{"formula": "Na₂Cu₂(P₂O₇)F₂", "sg": "C2/c", "xc": "PBEsol+U", "electronic permittivity": 2.89, "ionic permittivity": 4.98, "refractive index": 1.70, "birefringence": 0.064, "reflectance below the gap": 0.067, "electronic polarisability [Å³ per formula unit]": 16.3}
{"formula": "CoF2", "sg": "Fm-3m", "xc": "r²SCAN+U", "vibrational free energy (50 K) [meV/atom]": 50, "vibrational free energy (100 K) [meV/atom]": 49, "vibrational free energy (200 K) [meV/atom]": 38, "vibrational free energy (298 K) [meV/atom]": 19, "vibrational free energy (600 K) [meV/atom]": -80, "vibrational free energy (1000 K) [meV/atom]": -269}
{"formula": "VOF₃", "sg": "P2₁/c", "case": "holes", "xc": "r²SCAN+SOC", "remark": "The holes are so heavy that they may hop rather than move in bands, which the calculation assumes", "Seebeck coefficient at 600 K (doping 1e+18 per cm³) [μV/K]": 869, "Seebeck coefficient at 600 K (doping 1e+19 per cm³) [μV/K]": 670, "Seebeck coefficient at 600 K (doping 1e+20 per cm³) [μV/K]": 472, "Seebeck coefficient at 600 K (doping 1e+21 per cm³) [μV/K]": 274}
{"formula": "BiPO₄", "sg": "P2₁/m", "case": "temperature: 300 K", "xc": "r2SCAN meta-GGA", "median free path (heat carriers) [nm]": 19, "median speed (heat carriers) [km/s]": 2.3, "median lifetime (heat carriers) [ps]": 7.7}
{"formula": "In2S3", "sg": "I41/amd", "xc": "r²SCAN+SOC", "undoped carriers of each sign (900 K) [per cm³]": 1.4e+16}
{"formula": "BaCa₃Ge₂", "sg": "Pmc2₁", "xc": "r2SCAN meta-GGA", "highest phonon frequency [cm-1]": 220, "highest longitudinal phonon frequency at gamma [cm-1]": 219, "mean phonon frequency [cm-1]": 126, "Debye temperature of the mean phonon frequency [K]": 241, "widest phonon gap [cm-1]": 0, "zero point energy [meV/atom]": 23.3}
{"formula": "In3SbS6", "sg": "P21/m", "xc": "r²SCAN+SOC", "undoped conductivity over relaxation time (900 K) [×10¹⁸ per Ω m s]": 0.00015}
{"formula": "KLaTe₂", "sg": "R-3m", "case": "temperature: 300 K", "xc": "r²SCAN+rVV10", "median speed (heat carriers along the worst direction) [km/s]": 0.81, "median lifetime (heat carriers along the worst direction) [ps]": 14}